[PBEsol] WAl5 in P6322: mean atomic volume = 15.1 A^3/atom
[PET-OMat-S (machine-learned potential)] RhPt2AlGa in Cmmm, 1 + 1 superlattice: mean atomic volume = 15.0 A^3/atom